Computed values

At the ωB97X-D3(BJ) level, gaseous V(OH)(OEt)3⁺ (singlet, cation of: triethoxo(hydroxo)vanadium) shows a Hirshfeld charge of the vanadium atom of 0.71 e, a sum of Hirshfeld atomic charges over the OH ligand of -0.03 e and a Hirshfeld partial charge on each ethoxide ligand of 0.11 e.